Simulation summary

stepped 4H-SiC(0001) surface with bilayer steps, H-terminated except at the reaction site, reaction SiCl4(g) → SiCl3* + Cl* (dissociative adsorption) at two neighbouring atoms of a step's edge (bare C and bare C), cell cross-section 2.62 nm² parallel to the surface
functional: r2SCAN+rVV10
Si-C distance at the transition state (a bond that the reaction forms): 3.52 Å
Cl-C distance at the transition state (a bond that the reaction forms): 1.91 Å
Si-Cl distance at the transition state (a bond that the reaction breaks): 2.23 Å
lower bound on the transition state's imaginary frequency: 49 cm-1